Computed values

| Formula | Space group | Case | Functional | Remark | Result |
|---|---|---|---|---|---|
| near-interface Si dangling bond with three N back-bonds at Si3N4 on both polar faces of Al0.25Ga0.75N | - | 5.1 Å into the amorphous Si3N4 from interface 2, the N face, (000-1), of Al0.25Ga0.75N against Si3N4, total charge 0, reaction: Si-H + H′2 → Si-H′ + HH′ | r2SCAN+rVV10 | one path at one site in one model; not checked against measurements | activation energy of the forward reaction 2.28 eV |
| 7-layer stack of H-MoTe2 in AbA BcB CaC AbA BcB CaC AbA stacking | - | stacking written from the bottom layer up, anion sites capitalized | rev-vdW-DF2 with spin-orbit coupling | not checked against measurements | energy of the valence band top at K measured from the vacuum level above -4.956 eV; layer 1 character of the valence-band maximum (bottom layer = 1) 0.00 %; layer 2 character of the valence-band maximum (bottom layer = 1) 0.00 %; layer 3 character of the valence-band maximum (bottom layer = 1) 0.00 %; layer 4 character of the valence-band maximum (bottom layer = 1) 0.00 %; layer 5 character of the valence-band maximum (bottom layer = 1) 0.00 % |
| lone Co adatom on stepped Rh(111) at the B step (triangular microfacet) | - | - | r2SCAN+rVV10 | this method missed its lab check on metal adatoms; the slab's magnetism may be an artefact | adatom adsorption energy at the lower step edge, referenced to the isolated atom (negative if bound) -4.633 eV |
| Cl at the Σ5 (001) twist grain boundary in bcc Mo | - | substituting on the most open Mo site, one solute atom per 0.99 nm² | r2SCAN | this method missed its lab check | segregation energy relative to a substitutional site in bulk Mo (negative = favorable segregation) -1.41 eV |
| InGaZnO4 with an amorphous structure | - | Ga atom (bonded to 4 O; 3.38 Å from the defect) at an O vacancy holding one H (charge +1; as H on metal; the missing O was bonded to 2 Ga and 1 Zn; nearest metals Zn at 2.2 Å, Ga at 2.2 Å, Ga at 2.4 Å, Zn at 2.8 Å and Ga at 3.2 Å) | HSE06 on r2SCAN geometries | such values missed their lab check; a learned potential made the glass | NQCC C_Q for Ga-71 -16.3 MHz |
| BH2Br(ads) → BHBr(ads) + H(ads) on the W(110) surface | - | - | optB88-vdW//rev-vdW-DF2 | the same calculation in rev-vdW-DF2 missed its lab check | activation energy from the adsorbed reactant 0.49 eV; transition-state level on the energy profile, with the gas-phase reactant as zero -2.42 eV |
| surface-bound CH on the mixed Ni/Si-terminated (111) plane of NiSi | - | in-plane cell area 1.16 nm² | r2SCAN+rVV10//rev-vdW-DF2 | not checked against measurements; the surface itself rearranges | E_f per adsorbate at 6.9 nm⁻² (average, referenced to CH4(g) and H2(g)) 1.25 eV; E_f per adsorbate at 10.4 nm⁻² (average, referenced to CH4(g) and H2(g)) 1.37 eV; E_f per adsorbate at 11.2 nm⁻² (average, referenced to CH4(g) and H2(g)) 1.46 eV; E_f per adsorbate at 12.1 nm⁻² (average, referenced to CH4(g) and H2(g)) 1.60 eV |
| second transition state in the aqueous oxidation of the Si-Si bond of SiHF2-SiH3 (a cluster model of silicon) by H2O2 | - | 3 further explicit waters, etchant at 1 mol/L, multistep oxidation; at this point: Si-O forms, Si-Si breaks, O-O breaks and H transfer | ωB97M-V/SMD//B3LYP-D4 | - | Si-Si WBO (bond to leaving group) 0.71; partial charge on the central Si from IAO population analysis 1.42 e; IAO partial charge of the leaving silicon atom 0.28 e |
| uncharged aqueous species [Ta(C2H4NO2)(OH)4] | - | distorted octahedral, singlet, ligand bound by 1 O on N and 1 carbonyl O, protonated at amide N; ligand, in any protonation state: acetohydroxamate | B3LYP-D4/C-PCM with no outer waters | - | highest ν_harm 3832 cm⁻¹ |
| densified form of amorphous SiO2 | - | one NO molecule, one supercell's bottleneck, ring window of 8 Si + 8 O atoms, centered 2.05 Å from the nearest atom of the guest-free host, minimum contact distance d(O–O) = 2.46 Å | r2SCAN+rVV10 | the glass is a bond-switching model; the search can miss sites where the gas takes an electron or reacts | jump distance 3.5 angstrom; maximum net displacement of a glass atom in the jump over the barrier 0.5 angstrom; single-jump Ea from the less stable side (coarser settings) 0.34 eV; ETS − E(deeper site) for that single hop at coarser settings 1.74 eV |
| fourth transition state in the aqueous cleavage of the Ge-O bond of Ge(OH)3-OSiH3 (a cluster model of SiGe's oxide) by two HF | - | 3 further explicit waters, etchant at 1 mol/L, its parts already together, associative path; at this point: H transfer | B3LYP-D4/C-PCM | - | length of the Ge–O bond to the leaving group 1.937 angstrom; magnitude of the imaginary vibrational frequency 390 cm⁻¹ |
| amorphous Si40O40N18C10H14 cell representing SiOCN with 11 at.% H | - | reaction Si-N + HCl → Si-Cl + H-N of one molecule with one Si-N bond, for a single 1.75 Å bond selected for a low-lying final state, target Si attached to 2 O and 2 N, leaving N 3-fold coordinated by Si at 125° and 126° to the bond | PBE0-D3(BJ) on r2SCAN+rVV10 geometries | the glass is a bond-switching model; the highest of 2 saddles | theoretical zone-centre energy gap of the cell at the reaction's saddle point 6.17 eV |
| monoclinic ZrO2 | P21/c | interstitial N, charge 0, spin 1/2, about C1 symmetry, nucleus: O with 3 Zr at 2.05 to 2.13 Å, 3.68 Å from the atom with the most spin | r2SCAN on HSE06 geometries | this charge is never the stable one; in a test radical the isotropic part was over 25% off the all-electron value | isotropic ¹⁷O HFCC -3.16 MHz; anisotropic ¹⁷O hyperfine coupling constant b (A∥ = a + 2b) -1.79 MHz |
| rock salt Al0.67Sc0.33N with Ga on 16.7% of the cation sites | - | stress-free, one quasi-random Al24Sc16Ga8N48 cell | r2SCAN+rVV10 | - | volume per cation site 19.04 Å³ |
| reaction of adsorbed Ni(CH2CHCH2) with adsorbed H to give adsorbed Ni and adsorbed CH3CHCH2 on Al/Ni-terminated NiAl(110) | - | - | rev-vdW-DF2 | the saddle is only one stage's, and another may be higher; DFT didn't follow the whole path | Ni-C bond length in the transition state (breaking bond) 2.75 angstrom; length of the forming C-H bond in the transition state 1.10 angstrom; transition-state imaginary-mode wavenumber with immobile slab atoms, sign dropped 54 cm⁻¹; Bader charge on the adsorbate in the transition state (net) -1.05 e; zero-point energy contribution to the forward activation barrier 0.08 eV |
| O vacancy near the interface in HfO2/SiO2/Si(001) | - | 3.5 Å into the amorphous HfO2 from interface 2, the first interface of SiO2 with HfO2, at a site bonded to 3 Hf, Fermi level at the VBM of Si, against O2 molecules | r2SCAN | one site in one model; not checked against measurements | formation energy of the 0 charge state 6.74 eV |
| H3PO4-facilitated reaction of water with Si(OH)3-F that breaks the Si–F bond in aqueous solution | - | associative attack at 1 molar etchant, with 3 more water molecules included explicitly | ωB97M-V/SMD//B3LYP-D4 | this method missed its lab check | ΔG(separated reactants → reactant complex) at 25 °C 13.8 kJ/mol; free energy of the Si–O bond-forming transition state TS1 relative to the isolated reactants at 25 °C 54.0 kJ/mol; G_rel of the 1st intermediate (adduct, T = 25 °C, referenced to separated reactants) 47.2 kJ/mol; G(INT2, adduct) − G(separated reactants) at 25 °C 58.5 kJ/mol; ΔG‡ for Si-F cleavage with H transfer via TS3 measured from the separated reactants at 25 °C 76.3 kJ/mol; ΔGPC relative to isolated reactants (T = 25 °C) 48.7 kJ/mol |
| the gas-phase ion-pair formation e⁻ + Ir(Me-amd)(C2H4)2 → Ir(Me-amd)(C2H4)⁻ + C2H4⁺ + e⁻ | - | Me-amd: N,N'-dimethylacetamidinato | r2SCAN-D4//ωB97X-D3(BJ) | not checked against measurements | minimum energy thermochemically required for the reaction at 0 K 11.48 eV |
| amorphous Al2O3 with 7.2 OH per nm² | - | reaction Ru(tmm)(CO)3 → Ru(tmm)(CO)2* + CO (Ru(tmm)(CO)3 = tricarbonyl(trimethylenemethane)ruthenium) at a full inhibitor layer of acetylacetone (enol) (bound by Hacac + OH* → C5H7O2* + H2O; 3.6 per nm²), 1.11 nm² cell, gas at 10 Pa | transition-state theory on rev-vdW-DF2//r2SCAN+rVV10 | not checked against measurements; a higher saddle may lie on the way; a surface atom is drawn up, over an unknown barrier; an unconfirmed saddle; one patch of a glass that a learned potential made; the slab has a lower form; with estimated vibrations | log10 of the rate constant from the adsorbed state in s⁻¹ at 250 °C -13.1 |
| decomposition of *I2 to 2 *I over tetragonal WSi2(112) with silicon termination | - | - | rev-vdW-DF2 | the saddle is mainly another motion than the bond's breaking | breaking I–I bond length in the transition state 3.06 angstrom; transition-state imaginary-mode wavenumber with immobile slab atoms, sign dropped 9 cm⁻¹; Bader charge on the adsorbate in the transition state (net) -0.50 e; zero-point energy contribution to the forward activation barrier 0.00 eV |
| Zn cluster with 2 atoms on Ru(0001) | - | unreacted adsorbed state | RPBE | the same calculation in r2SCAN+rVV10 missed its lab check | energy of the heaped or upright form less the flat-lying form 0.86 eV |
| Fe | Im-3m | cleavage through a sheet of Pd on Fe sites in the (110) plane, 4.55 Pd per nm² or 1 per 4 primitive cells of the plane, neutral cell, cut between atomic planes 1.97 Å apart | RPBE on rescaled PBEsol geometries | not checked against measurements | change in the work of rigid separation from the pure host value, per palladium atom -0.78 eV; rigid-block cohesive strength estimated at the separation of maximum traction in PBEsol 27.2 GPa; peak traction change Δσ_max/σ_max,0 relative to the pure crystal (estimated at the PBEsol peak opening) -9.9 % |
| HfO2:Al (Pca2₁, 6.25% cation-site substitution, 1.56% of O sites vacant for charge balance) | - | (111) film, εxx = εyy = 0%, single SQS cell (Hf30Al2O63) | r2SCAN+rVV10 | not checked against measurements | one third of the trace of the static dielectric tensor at fixed strain 23.0; static dielectric constant normal to the film at fixed strain 24.5; mean electronic dielectric constant 4.63; εa at fixed strain (static, long axis) 19.1; static dielectric tensor component ε22 at constant strain 23.2; ε33^S (static, polar axis c) 26.7 |
| the reaction SiH4* → SiH3* + H* on Si-terminated NbSi2(10-12) | - | - | harmonic transition-state theory on RPBE//rev-vdW-DF2 | - | decadic logarithm of the forward rate coefficient in s⁻¹ at 200 °C 13.0; decadic logarithm of the forward rate coefficient in s⁻¹ at 300 °C 13.1; decadic logarithm of the forward rate coefficient in s⁻¹ at 400 °C 13.1; log10 of the reverse rate constant in s⁻¹ at 300 °C, per site at unit coverages 8.6; log10 of the reactive sticking coefficient at 300 °C -1.4 |